Simulation summary

Formula; Symmetry; System; Functional; Refractive index at 589 nm, if that lies below the direct gap with spin-orbit coupling; Birefringence at 589 nm, if that lies below the direct gap with spin-orbit coupling
AuGaO3; Pmma; gap: HSE06, wavelength: 589, thickness: 500; PBE with spin-orbit coupling, by independent particles and with the shift to HSE06's gap, at 589 nm; 2.44; 0.601